DFT results

Task: estimate the rev-vdW-DF2 result for I substituting for one Pt atom at a depth of 4.6 Å in Pt(111).
Answer: height of I above the clean surface's top atoms -4.39 Å, displacement of I from the lattice site 0.19 Å, distance from I to the nearest Pt 2.77 Å, Bader charge of I 0.69 e and largest displacement of a host atom 0.16 Å

Q: What does rev-vdW-DF2 give for Cu(100) with one top-layer Cu atom replaced by I (I relaxes off the site) (remark: metastable, as the impurity lies lower away from the site)?
A: The height of I above the clean surface's top atoms is 1.45 Å, the displacement of I from the lattice site is 1.45 Å, the distance from I to the nearest Cu is 2.87 Å, the Bader charge of I is -0.29 e and the largest displacement of a host atom is 0.07 Å.

Task: estimate the rev-vdW-DF2 result for the Al3Sc(111) slab with one I atom substituted at the Al site 2.5 Å below its Al/Sc-terminated surface (remark: metastable, as the impurity lies over 1 eV lower away from the site).
Answer: height of I above the clean surface's top atoms -2.36 Å, displacement of I from the lattice site 0.16 Å, distance from I to the nearest Sc 2.80 Å, distance from I to the nearest Al 2.99 Å, Bader charge of I -1.01 e and largest displacement of a host atom 0.39 Å